First-principles data

## Ga8ZnRu3Sc3 (#160), dopant pair: middle
HSE06 results
remark: doubtful: it includes the strain energy of another functional's geometry
interaction energy of the pair (negative for attraction): 0.272 eV

## Al4Sc4SO11 (#1), distant pair
PBEsol results
interaction energy of the pair (negative for attraction): -0.497 eV

## Mn2Li4Br7Cl (#44), dopant pair: middle
HSEsol results
remark: doubtful: it includes the strain energy of another functional's geometry
interaction energy of the pair (negative for attraction): -0.012 eV

## Ni2Zr6Si5Ge (#1), short dopant–dopant distance
HSE06 results
remark: doubtful: it includes the strain energy of another functional's geometry
interaction energy of the pair (negative for attraction): -0.019 eV

## Al2Sc6PO11 (#1), short dopant–dopant distance
MACE-MPA-0 (machine-learned potential) results
interaction energy of the pair (negative for attraction): -3.628 eV

## GaAl5Ag3Pd3La3 (#8), short dopant–dopant distance
HISS results
remark: doubtful: it includes the strain energy of another functional's geometry
interaction energy of the pair (negative for attraction): 0.026 eV

## NiZr6Si5 (#38), dopant pair: middle
PET-OMat-S (machine-learned potential) results
interaction energy of the pair (negative for attraction): 0.389 eV

## Cu11Sc13B2O26 (#1), distant pair
r²SCAN results
remark: doubtful: the cells may differ in a second way, such as a distortion that only some of them made, so their differences needn't come from the stated change
interaction energy of the pair (negative for attraction): -3.748 eV

## AlGa5MgN2P5 (#1), distant pair
TM results
remark: doubtful: it includes the strain energy of another functional's geometry
interaction energy of the pair (negative for attraction): -1.116 eV

## La8Sb2Se5S (#8), distant pair
optPBE-vdW results
remark: doubtful: it includes the strain energy of another functional's geometry
interaction energy of the pair (negative for attraction): 0.032 eV

## Au4Ca2SO7 (#1), dopant pair: middle
PBEsol results
interaction energy of the pair (negative for attraction): -0.069 eV

## Bi2Sr4Rb2O9F (#8), distant pair
TPSSh results
remark: doubtful: it includes the strain energy of another functional's geometry
interaction energy of the pair (negative for attraction): -1.761 eV

## SnSc7O12 (#5), distant pair
r²SCAN results
interaction energy of the pair (negative for attraction): -1.054 eV

## Al3GaIn5As9 (#1), dopant pair: middle
PBEsol results
remark: doubtful: the reference from which the result counts may be unsound
interaction energy of the pair (negative for attraction): 0.078 eV

## Fe3Nb3SO11 (P1), far pair
r²SCAN results
remark: not the ground state; doubtful: it includes the strain energy of another functional's geometry
interaction energy of the pair (negative for attraction): -0.689 eV

## Co8ScMo3 (#5), distant pair
r²SCAN+rVV10 results
remark: doubtful: it includes the strain energy of another functional's geometry
interaction energy of the pair (negative for attraction): -2.177 eV

## PbAl7Ir4Ta4 (#42), short dopant–dopant distance
HSE06 results
remark: doubtful: it includes the strain energy of another functional's geometry
interaction energy of the pair (negative for attraction): -0.210 eV

## Ti8MoSi3C3 (P1), close pair
r²SCAN results
remark: doubtful: the reference from which the result counts may be unsound
interaction energy of the pair (negative for attraction): 0.032 eV

## Ni5LiCs4S8 (#6), short dopant–dopant distance
r²SCAN+rVV10 results
remark: doubtful: it includes the strain energy of another functional's geometry
interaction energy of the pair (negative for attraction): 0.626 eV

## Sn2Zn2Cu4TeS5Se2 (#1), short dopant–dopant distance
WC results
remark: doubtful: it includes the strain energy of another functional's geometry
interaction energy of the pair (negative for attraction): 0.070 eV

## Mo9W10Hf2C21 (#157), short dopant–dopant distance
HSE06 results
remark: doubtful: it includes the strain energy of another functional's geometry
interaction energy of the pair (negative for attraction): 0.150 eV

## Li17CoO18 (Cm), close pair
r²SCAN+rVV10 results
remark: doubtful: the cells may differ in a second way, such as a distortion that only some of them made, so their differences needn't come from the stated change
interaction energy of the pair (negative for attraction): -3.661 eV

## BiTi5Mg3O15 (#1), distant pair
PET-OMat-S (machine-learned potential) results
interaction energy of the pair (negative for attraction): -0.484 eV

## Sn4Zr2S5ClSe6 (#6), short dopant–dopant distance
r²SCAN+D3(BJ)-ATM results
interaction energy of the pair (negative for attraction): 0.066 eV